PET-MAD-S 1.6 (machine-learned potential) predicts that the Pb(Sn) defect in SnZrHf (space group No. 129) (1 in 8) has a substitution energy of 0.70 eV. r2SCAN+D3(BJ) gives Mo4S5SeTe2 (space group Pm) a lattice constant a of 5.638 Å, a lattice constant b of 3.275 Å and a lattice constant c of 13.04 Å.